Calculated properties

| Formula | System | Method | Remark | Result |
|---|---|---|---|---|
| zincblende Si0.5Ge0.5 | Fe replacing Si (Fe_Si), an ordered alloy, net spin 4 μB at charge 0 and 5 μB at charge -1 | HISS | the spin is unsure; such barriers missed their lab check, and real ones can be far lower | activation barrier for capture of a hole at charge -1, Marcus model 0.15 eV |
| amorphous Ga-Zn oxide (Ga:Zn = 1:1) | Ga atom (neighbours O at 1.83, 1.86 and 1.97 Å; nearest metal Zn at 2.68 Å; 1.58 Å from the defect) with the most spin in its sphere at an O vacancy (charge +1; the missing O was bonded to 1 Ga and 2 Zn; nearest metals Ga at 1.6 Å, Zn at 1.8 Å, Zn at 2.3 Å, Ga at 3.1 Å and Ga at 3.5 Å) | HSE06 on r2SCAN geometries | a learned potential made the glass; this form is never the stable one in HSE06 | l = 0 component of the spin population in the atom's PAW augmentation sphere 0.112 electrons; on-site p spin magnetisation within the PAW radius 0.124 electrons; d contribution to the atomic spin moment inside the PAW sphere 0.008 electrons |